r2SCAN meta-GGA predicts that Fe2GaP (iron gallium phosphide) (space group P21, monoclinic) (remark: doubtful: it includes the strain energy of another functional's geometry) has a formation energy per atom of -0.11 eV/atom.

vdW-DF predicts that LiCl (lithium chloride) (space group Pm-3m, cubic) has a formation energy per atom of -1.81 eV/atom. In experiments on LiCl (cubic, Fm-3m), the formation enthalpy is -408 kJ/mol.

r2SCAN meta-GGA predicts that C6 Si5 Sn1 (space group Cm, monoclinic) (remark: doubtful: it includes the strain energy of another functional's geometry) has a formation energy per atom of -0.09 eV/atom.

SevenNet-0 (machine-learned potential) predicts that F2 H1 Sb1 (space group P4/mmm, tetragonal) has a formation energy per atom of -1.39 eV/atom.

PET-MAD-S 1.6 (machine-learned potential) gives VWC2 (vanadium tungsten carbide) (space group Pmm2, orthorhombic) a formation energy per atom of -0.30 eV/atom.

MACE-MPA-0 (machine-learned potential) predicts that NbVN2 (space group Cm) has a formation energy per atom of -0.93 eV/atom.

rev-vdW-DF2 gives InScPBr (space group P4mm) a formation energy per atom of -0.81 eV/atom.

r2SCAN meta-GGA predicts that Ga2AlAsSb2 (space group P3m1) (remark: doubtful: it includes the strain energy of another functional's geometry) has a formation energy per atom of -0.32 eV/atom.